First-principles data

C54 titanium digermanide(010) surface in Fddd, thickness t = 6.4 Å
functional: GGA-PBEsol
surface energy: 1.5 J/m^2

HfTiO4 in P2/c
functional: GGA-PBEsol
minimum interatomic distance: 1.915 angstrom

cubic zinc telluride, Se-for-Te substitution (Se_Te), sublattice concentration 1/16
functional: HSE06@PBE
computed widest band gap in the vicinity of the Fermi level: 1.853 eV
computed highest occupied to lowest unoccupied eigenvalue gap: 1.853 eV
experiment: undoped ZnTe (cubic, F-43m): band gap = 2.25 eV (300 K)

A-type lutetium(III) oxide(0001) surface, thickness t = 5.7 Å
functional: WC
electron affinity: 3.0 eV
experiment: Lu2O3 (Ia-3): electron affinity = 2 eV

PtAuSn8 in C222, (010) surface, 11.8 Å film
functional: r2SCAN meta-GGA
surface energy: 0.4 J/m^2

Fe3TiV2 in P-3m1
functional: PET-OMat-S (machine-learned potential)
B0: 188 GPa

CoIr in P4/nmm
functional: SevenNet-l3i5 (machine-learned potential)
B0: 212 GPa

GeO8Si3 in C2, neutral Ge-on-Si antisite defect (Ge_Si) (site 1 of 2), 24-atom cell, μi = μi(pure element)
functional: MACE-MPA-0 (machine-learned potential)
defect formation enthalpy ΔHf: 3.6 eV

galena (lead sulphide), (001)-oriented surface, thickness t = 8.8 Å
functional: DFT-LDA
ionisation energy: 4.6 eV
experiment: PbS (Fm-3m): ionisation energy = 5 eV (photoemission threshold)

AuTl2(101) surface in I4/mcm, thickness t = 4.5 Å
functional: GGA-PBE
mean nearest-neighbour (NN) spacing: 2.846 angstrom
film thickness measured between the outermost atomic centers: 4.040 angstrom
minimum interatomic distance: 2.748 angstrom

CsCl-type nickel monoaluminide, Ga-for-Al substitution (Ga_Al), with 3.12% gallium
functional: DFT-LDA
density of electronic states g(E) within roughly 0.4 eV on either side of the Fermi level: 0.451 states/eV per atom

scheelite-type zirconium germanate
functional: revPBE
E_f: -2.4 eV/atom

LuMg3 in Pm-3m
functional: DFT-LDA
density of electronic states g(E) within roughly 0.2 eV on either side of the Fermi level: 0.779 states/eV per atom
mean magnitude of the group velocity on the Fermi surface: 5.247 10⁵ m/s

As2S2Se in I41md
functional: PET-OMat-S+D3(BJ) (machine-learned potential)
remark: doubtful: it relaxed to a cell whose proportions differ from the given one's by over 8%
volume: 25 Å³ per atom

Nb2S7SeW2 in P3m1, neutral W-on-Nb antisite defect (W_Nb) (next to 6 S), simulation box of 36 atoms
functional: GFN1-xTB (tight binding)
remark: doubtful: the average over energy may be far from the value at the Fermi level itself, and can even change the other way
density of electronic states g(E) within roughly 0.4 eV on either side of the Fermi level: 0.483 states/eV per atom

Pd2Rh(100) surface in C2/m, thickness t = 6.7 Å
functional: GGA-PBE
WF: 5.2 eV

Ga2TeSe in P63mc, sheet, 2 layers
functional: r2SCAN+D3(BJ)
remark: doubtful
ionisation energy: 5.7 eV

NaAlSi in P4/nmm, Ga substituting for Al, 1 in 8
functional: r2SCAN meta-GGA
cell parameter a: 4.110 angstrom
c lattice constant: 7.303 angstrom
average of the 4 shortest interatomic distances from the doping site: 2.566 angstrom
per-atom volume change ΔV/V0: 0.137 %

Cd3Se2Te(10-10) surface in P63mc, thickness t = 7.6 Å
functional: PBE+D3(BJ)
ionisation energy: 5.3 eV

HfZrTiN3 in Imm2
functional: r2SCAN meta-GGA
cell parameter a: 3.160 angstrom
unit-cell parameter b: 4.466 angstrom
c lattice constant: 9.474 angstrom
theoretical density: 8.933 g cm⁻³
mean nearest-neighbour (NN) spacing: 2.205 angstrom
minimum interatomic distance: 2.190 angstrom

AlInSb2 in P-4m2, neutral Al vacancy (V_Al), 32-atom cell, μi = μi(pure element)
functional: PBE+D3(BJ)
remark: doubtful: it includes the strain energy of another functional's geometry
defect formation enthalpy ΔHf: 1.4 eV

hafnium dioxide in Pca21
functional: HSEsol
computed band gap Eg: 5.9 eV
experiment: HfO2 (monoclinic, P21/c): band gap = 6.0 eV (approximate)

CuPt-ordered GaInSb2(11-20) surface in R3m, thickness t = 4.5 Å
functional: MACE-MPA-0+D3(BJ) (machine-learned potential)
surface energy: 0.5 J/m^2

beta-Ge3N4 in P63/m
functional: GGA-PBE
computed minimum direct energy gap: 2.207 eV